With r2SCAN with HSE06 band edges, we obtain for Sb on Ge's site in Ca3Ge4 [P63/m] (site 12i at 0.09 0.35 0.1, in the growth that favours it most) an E<sub>f</sub>(q = +1, E<sub>F</sub> = E<sub>VBM</sub>) of 0.28 eV and an E<sub>f</sub>(q = 0, E<sub>F</sub> = E<sub>VBM</sub>) of 0.97 eV.

With r2SCAN with HSE06 band edges, we obtain for a gallium antisite on the copper site in CuGaOS [P2<sub>1</sub>/c] (remark: further charges may be stable) a ZPL position for hole capture by a center of charge +1 of 0.84 eV, a lattice reorganization energy λ (h⁺ capture, initial q = +1) of 0.45 eV, a mean phonon energy ħω for hole capture at q = +1 of 29 meV, a lower limit of the Huang-Rhys parameter for hole capture at q = +1 of 15.4, a crossing-point barrier for nonradiative multiphonon hole capture by the center in charge state +1 of 0.08 eV and an emission peak energy for radiative hole capture in charge state +1 of 0.39 eV.

With r²SCAN, we obtain for the (101) YCoGe surface [Pnma] (YGe termination above Y) an isotropic part of the surface stress tensor (positive for tension) of 1.5 N/m.

Calculations on SrHPO<sub>3</sub>·H<sub>2</sub>O [P2<sub>1</sub>/c] with r2SCAN+rVV10 yield a geometric thickness of one layer (without vdW radii) of 5.90 Å, a centre-to-centre layer separation in the crystal of 7.03 Å and a minimum interatomic separation between neighbouring layers of 1.71 Å.